First-principles data

## Ag2SnSeTe2 (space group Cmc21)
PBEsol results
shear modulus (Hill average): 12.46 GPa
Young's modulus (Hill average): 34.33 GPa
Poisson's ratio (Hill average): 0.378
longitudinal speed of sound in a polycrystal: 3.232 km/s
transverse speed of sound in a polycrystal: 1.433 km/s
elastic Debye temperature: 154.1 K

## CrB-type scandium monosilicide, -3% [010] uniaxial strain
CHGNet 0.3.0 (machine-learned potential) results
remark: without LO-TO splitting
top optical phonon: 233 cm⁻¹

## InGaAl4P2Sb4 (space group Cm)
PBEsol results
remark: doubtful
mean electron mass: 0.19 electron masses

## Cd3SeC3 (space group P-6m2)
LDA results
computed band gap: 0.0 eV